Computed values

Ni<sub>2</sub>BaSi [#59] was studied in MACE-MPA-0 (machine-learned potential), where its shear modulus (VRH average) equals 22.00 GPa, its modulus of elasticity (Hill average) equals 59.25 GPa, its ν<sub>VRH</sub> equals 0.347, its isotropic aggregate V<sub>P</sub> equals 4.037 km/s, its S-wave velocity of the polycrystalline material equals 1.955 km/s and its θ<sub>D</sub>^el equals 239.4 K.

Within SevenNet-l3i5 (machine-learned potential), Ta10W8CoRu [I4/mmm] is found to have a shear modulus (VRH average) of 54.02 GPa, a modulus of elasticity (Hill average) of 151.4 GPa, a maximum zone-centre vibrational frequency of the computational cell of 173.6 cm⁻¹, a ΔE<sub>mix</sub> vs. P4/mmm Ta<sub>5</sub>W<sub>4</sub>Ru and P4/mmm Ta<sub>5</sub>W<sub>4</sub>Co of -0.278 meV atom⁻¹, a ν<sub>VRH</sub> of 0.401 and an isotropic aggregate V<sub>P</sub> of 4.375 km/s.

Ga<sub>2</sub>InAl<sub>5</sub>P<sub>2</sub>As<sub>6</sub> [#8] was studied in PET-MAD-S 1.6+D3(BJ) (machine-learned potential), where its shear modulus (VRH average) equals 39.57 GPa, its modulus of elasticity (Hill average) equals 100.1 GPa, its maximum zone-centre vibrational frequency of the computational cell equals 439.4 cm⁻¹, its ΔE<sub>mix</sub> vs. P3m1 In<sub>3</sub>GaPAs<sub>3</sub> and P3m1 Al<sub>3</sub>GaPAs<sub>3</sub> equals 2.662 meV atom⁻¹, its ν<sub>VRH</sub> equals 0.265 and its empirically estimated Vickers hardness equals 5.975 GPa.

Within SevenNet-0 (machine-learned potential), Cd2HfSnO6 [P21/c] is found to have a shear modulus (VRH average) of 69.88 GPa, a modulus of elasticity (Hill average) of 183.6 GPa, a maximum zone-centre vibrational frequency of the computational cell of 696.0 cm⁻¹, a ΔE<sub>mix</sub> vs. Pnma CdSnO<sub>3</sub> and Pnma CdHfO<sub>3</sub> of -4.233 meV atom⁻¹, a ν<sub>VRH</sub> of 0.314 and an isotropic aggregate V<sub>P</sub> of 5.642 km/s.

AlW<sub>5</sub> [#12] was studied in EAM (force field), where its shear modulus (VRH average) equals 116.1 GPa, its modulus of elasticity (Hill average) equals 298.3 GPa, its maximum zone-centre vibrational frequency of the computational cell equals 320.3 cm⁻¹, its ν<sub>VRH</sub> equals 0.285, its isotropic aggregate V<sub>P</sub> equals 4.893 km/s and its S-wave velocity of the polycrystalline material equals 2.683 km/s.

IrAgAuZn6 [Cm] was studied in SevenNet-l3i5 (machine-learned potential), where its shear modulus (VRH average) equals 16.37 GPa, its modulus of elasticity (Hill average) equals 46.90 GPa, its maximum zone-centre vibrational frequency of the computational cell equals 174.7 cm⁻¹, its ΔE<sub>mix</sub> vs. C2/m IrAu<sub>2</sub>Zn<sub>6</sub> and C2/m IrAg<sub>2</sub>Zn<sub>6</sub> equals -4.970 meV atom⁻¹, its ν<sub>VRH</sub> equals 0.433 and its isotropic aggregate V<sub>P</sub> equals 3.573 km/s.

In2Al3P3Sb2 [R3m] was studied in DFT-PBEsol, where its shear modulus (VRH average) equals 28.42 GPa, its modulus of elasticity (Hill average) equals 73.62 GPa, its C11 equals 98.31 GPa, its C12 equals 41.44 GPa, its C13 equals 34.71 GPa and its C33 equals 122.5 GPa.

AgNa<sub>2</sub>Cl<sub>3</sub> [#12] was studied in N12, where its shear modulus (VRH average) equals 12.63 GPa, its modulus of elasticity (Hill average) equals 33.46 GPa, its ν<sub>VRH</sub> equals 0.325, its isotropic aggregate V<sub>P</sub> equals 3.824 km/s, its S-wave velocity of the polycrystalline material equals 1.949 km/s and its θ<sub>D</sub>^el equals 233.2 K.

Within PET-OMAD-S (machine-learned potential), AlGa<sub>2</sub>Pt<sub>2</sub> [#164] is found to have a shear modulus (VRH average) of 51.01 GPa, a modulus of elasticity (Hill average) of 136.7 GPa, a C11 of 203.8 GPa, a C12 of 99.96 GPa, a C13 of 106.5 GPa and a C33 of 256.8 GPa.

Within SevenNet-0 (machine-learned potential), Ga<sub>2</sub>MgBa<sub>2</sub>As<sub>4</sub> [#12] is found to have a shear modulus (VRH average) of 15.02 GPa, a modulus of elasticity (Hill average) of 39.79 GPa, a maximum zone-centre vibrational frequency of the computational cell of 223.4 cm⁻¹, a ν<sub>VRH</sub> of 0.325, an isotropic aggregate V<sub>P</sub> of 3.349 km/s and a S-wave velocity of the polycrystalline material of 1.707 km/s.

Sr5Ga2 [C2/c] was studied in PET-OMAD-S (machine-learned potential), where its shear modulus (VRH average) equals 7.63 GPa, its modulus of elasticity (Hill average) equals 20.13 GPa, its ν<sub>VRH</sub> equals 0.320, its isotropic aggregate V<sub>P</sub> equals 2.852 km/s, its S-wave velocity of the polycrystalline material equals 1.468 km/s and its θ<sub>D</sub>^el equals 144.7 K.

FeTi<sub>4</sub> [#87] was studied in MACE-MPA-0 (machine-learned potential), where its shear modulus (VRH average) equals 35.65 GPa, its modulus of elasticity (Hill average) equals 98.13 GPa, its C11 equals 200.6 GPa, its C12 equals 105.2 GPa, its C13 equals 93.22 GPa and its C33 equals 204.8 GPa.

Within PET-OMat-S (machine-learned potential), In<sub>3</sub>CdGa<sub>2</sub>Zr<sub>10</sub> [#42] is found to have a shear modulus (VRH average) of 36.76 GPa, a modulus of elasticity (Hill average) of 98.05 GPa, a maximum zone-centre vibrational frequency of the computational cell of 214.7 cm⁻¹, a ΔE<sub>mix</sub> vs. I4/mcm Zr<sub>5</sub>GaCd<sub>2</sub> and I4/mcm Zr<sub>5</sub>GaIn<sub>2</sub> of -0.545 meV atom⁻¹, a ν<sub>VRH</sub> of 0.334 and an isotropic aggregate V<sub>P</sub> of 4.529 km/s.

Cd3Hg9S10Se2 [Pm] was studied in Stillinger-Weber (force field), where its shear modulus (VRH average) equals 26.87 GPa, its modulus of elasticity (Hill average) equals 70.69 GPa, its maximum zone-centre vibrational frequency of the computational cell equals 358.0 cm⁻¹, its ΔE<sub>mix</sub> vs. R3m Cd<sub>6</sub>S<sub>5</sub>Se and R3m Hg<sub>6</sub>S<sub>5</sub>Se equals 0.716 meV atom⁻¹, its ν<sub>VRH</sub> equals 0.315 and its isotropic aggregate V<sub>P</sub> equals 3.743 km/s.

Within PET-OMAD-S (machine-learned potential), Ca<sub>7</sub>SrN<sub>4</sub>H<sub>4</sub> [#160] is found to have a shear modulus (VRH average) of 42.66 GPa, a modulus of elasticity (Hill average) of 101.6 GPa, a maximum zone-centre vibrational frequency of the computational cell of 835.3 cm⁻¹, a ΔE<sub>mix</sub> vs. Fd-3m Sr<sub>2</sub>NH and Fd-3m Ca<sub>2</sub>NH of 7.670 meV atom⁻¹, a ν<sub>VRH</sub> of 0.190 and an isotropic aggregate V<sub>P</sub> of 6.324 km/s.

Within PET-OMat-S (machine-learned potential), NiCoB<sub>2</sub> [#26] is found to have a shear modulus (VRH average) of 119.2 GPa, a modulus of elasticity (Hill average) of 312.8 GPa, a maximum zone-centre vibrational frequency of the computational cell of 721.7 cm⁻¹, a ΔE<sub>mix</sub> vs. Pnma CoB and Pnma NiB of -3.013 meV atom⁻¹, a ν<sub>VRH</sub> of 0.313 and an isotropic aggregate V<sub>P</sub> of 7.722 km/s.

In2V2O7 [C2/m] was studied in PET-OMat-S (machine-learned potential), where its shear modulus (VRH average) equals 36.84 GPa, its modulus of elasticity (Hill average) equals 100.2 GPa, its ν<sub>VRH</sub> equals 0.360, its isotropic aggregate V<sub>P</sub> equals 5.934 km/s, its S-wave velocity of the polycrystalline material equals 2.775 km/s and its θ<sub>D</sub>^el equals 386.0 K.

InAlSc<sub>2</sub>N<sub>4</sub> [#6] was studied in DFT-PBEsol, where its shear modulus (VRH average) equals 49.70 GPa, its modulus of elasticity (Hill average) equals 134.4 GPa, its maximum zone-centre vibrational frequency of the computational cell equals 655.1 cm⁻¹, its ΔE<sub>mix</sub> vs. Pmc21 ScInN<sub>2</sub> and Pmc21 ScAlN<sub>2</sub> equals 37.29 meV atom⁻¹, its ν<sub>VRH</sub> equals 0.352 and its isotropic aggregate V<sub>P</sub> equals 6.995 km/s.

ScCo2Al [Pm-3m] was studied in MACE-MPA-0 (machine-learned potential), where its shear modulus (VRH average) equals 75.19 GPa, its modulus of elasticity (Hill average) equals 194.0 GPa, its C11 equals 242.0 GPa, its C12 equals 110.4 GPa, its C44 equals 82.19 GPa and its maximum zone-centre vibrational frequency of the computational cell equals 317.7 cm⁻¹.

Within SevenNet-l3i5 (machine-learned potential), PtPdRb<sub>2</sub>O<sub>4</sub> [#38] is found to have a shear modulus (VRH average) of 10.67 GPa, a modulus of elasticity (Hill average) of 28.06 GPa, a ν<sub>VRH</sub> of 0.314, an isotropic aggregate V<sub>P</sub> of 2.853 km/s, a S-wave velocity of the polycrystalline material of 1.484 km/s and a θ<sub>D</sub>^el of 173.9 K.

Within MACE-MPA-0 (machine-learned potential), Hf2WIrO8 [Cmm2] is found to have a shear modulus (VRH average) of 67.34 GPa, a modulus of elasticity (Hill average) of 182.9 GPa, a ν<sub>VRH</sub> of 0.358, an isotropic aggregate V<sub>P</sub> of 5.587 km/s, a S-wave velocity of the polycrystalline material of 2.626 km/s and a θ<sub>D</sub>^el of 382.2 K.

Within PET-OMAD-S (machine-learned potential), WMo2Ga [P42/mmc] is found to have a shear modulus (VRH average) of 120.7 GPa, a modulus of elasticity (Hill average) of 310.1 GPa, a C11 of 456.0 GPa, a C12 of 131.2 GPa, a C13 of 129.1 GPa and a C33 of 467.5 GPa.

Within PET-OMat-S (machine-learned potential), Ru<sub>4</sub>CrTi<sub>3</sub> [#123] is found to have a shear modulus (VRH average) of 103.7 GPa, a modulus of elasticity (Hill average) of 265.9 GPa, a C11 of 356.4 GPa, a C12 of 126.5 GPa, a C13 of 125.0 GPa and a C33 of 364.4 GPa.

Within SevenNet-0 (machine-learned potential), Ba2Au [Fd-3m] is found to have a shear modulus (VRH average) of 5.03 GPa, a modulus of elasticity (Hill average) of 13.61 GPa, a C11 of 19.16 GPa, a C12 of 13.44 GPa, a C44 of 7.35 GPa and a ν<sub>VRH</sub> of 0.352.